DFT results

V2Ru3In (P-3m1) by r2SCAN meta-GGA → volume 14 Å³ per atom
ordered In0.0625Al0.9375AsS3 (Cm) by optB86b-vdW → volume 22 Å³ per atom
La4ON3 (Cmmm) by r2SCAN meta-GGA → volume 18 Å³ per atom
WSi15C16 (I-43m) by r2SCAN meta-GGA → volume 11 Å³ per atom
TiVCu (P4/nmm) by r2SCAN meta-GGA → volume 14 Å³ per atom
TbPt2CuGa2 (Cmmm) by r2SCAN meta-GGA → volume 17 Å³ per atom
Cu3NbTe2Se2 (Cmm2) by r2SCAN meta-GGA → volume 25 Å³ per atom
ordered Y2Hf1.875Ti0.125O7 (R-3m) by r2SCAN meta-GGA → volume 13 Å³ per atom